First-principles data

r2SCAN+SOC gives a neutral B interstitial in Ca2PtAl3 intermetallic (P6_3/mmc, no. 194) (vs. pure elements, 36 atoms/cell) a defect formation enthalpy ΔHf of 1.62 eV.

DFT-r2SCAN gives a neutral Pd vacancy (next to 4 Nb and 8 Pd) in NbPd6Cu intermetallic (P4/mmm, no. 123) (vs. pure elements, 32 atoms/cell) a defect formation enthalpy ΔHf of 1.65 eV.

r2SCAN+rVV10 gives a neutral Ni vacancy in Hf2NiSi3 (Fmmm) (36-atom cell, from the pure elements) a defect formation enthalpy ΔHf of 1.33 eV.

DFT-r2SCAN predicts that a neutral Se interstitial in Sn3Ge3Se2Te4 (P1, no. 1) (vs. pure elements, 24 atoms/cell) (remark: doubtful: it includes the strain energy of another functional's geometry) has a defect formation enthalpy ΔHf of 1.85 eV.

DFT-HSE06 predicts that a neutral B vacancy in NaBH3 (P-1, no. 2) (vs. pure elements, 60 atoms/cell) has a defect formation enthalpy ΔHf of 2.73 eV.

DFT-HSE06 predicts that a neutral Au antisite on the Zr site in MgZrAu6 intermetallic (C2/m, no. 12) (vs. pure elements, 32 atoms/cell) (remark: doubtful: it includes the strain energy of another functional's geometry) has a defect formation enthalpy ΔHf of 2.18 eV.

rMS-RPBEl gives a neutral Zn-on-Cd antisite (site 2 of 2) in CdZnS2 (Pmm2) (24-atom cell, from the pure elements) (remark: doubtful: it includes the strain energy of another functional's geometry) a defect formation enthalpy ΔHf of -0.41 eV.

PET-OMAD-S (machine-learned potential) predicts that a neutral Se vacancy (site 1 of 3) in W3VS5Se3 (Pm, no. 6) (vs. pure elements, 24 atoms/cell) (remark: doubtful: it includes the strain energy of another functional's geometry) has a defect formation enthalpy ΔHf of 3.11 eV.